Simulation summary

Sr-Ir-Zn-Ga compound Sr2IrZn3Ga4 (P-4m2, #115) by DFT-r2SCAN (remark: metallic, and in good metals electrons carry most of the heat) -> bulk-to-shear modulus ratio 2.04, longitudinal speed of sound 4.02 km s⁻¹, transverse speed of sound 2.19 km s⁻¹, Debye sound velocity vD 2.44 km s⁻¹, TD 268 K, minimum lattice thermal conductivity 0.64 W/m·K
Sc-Mg-Pt compound ScMgPt2 (P4/mmm, #123) by DFT-r2SCAN (remark: metallic, and in good metals electrons carry most of the heat) -> bulk-to-shear modulus ratio 2.88, longitudinal speed of sound 4.27 km s⁻¹, transverse speed of sound 2.08 km s⁻¹, Debye sound velocity vD 2.34 km s⁻¹, TD 273 K, minimum lattice thermal conductivity 0.72 W/m·K